Simulation summary

GGA-PBEsol gives AuCa3N (Pm-3m) (-2.4% [001] uniaxial strain) (remark: without LO-TO splitting) a top zone-centre optical mode of 397 cm-1.
GGA-PBEsol gives V3TaSi2C2 (P3m1) an electronic density of states near the Fermi level (within about 0.2 eV) of 0.519 states/eV per atom, a VRH shear modulus G of 117.1 GPa, a Young's modulus E in the Hill approximation of 298.3 GPa, a C11 of 322.5 GPa, a C12 of 144.4 GPa and a C13 of 178.7 GPa.
MS-B86bl gives SnSi2 (Imma) (-0.75% biaxial strain parallel to (001)) a computed energy gap of 0.00 eV.
GGA-PBEsol gives AlBAs2 (P-4m2) a computed energy gap of 0.56 eV.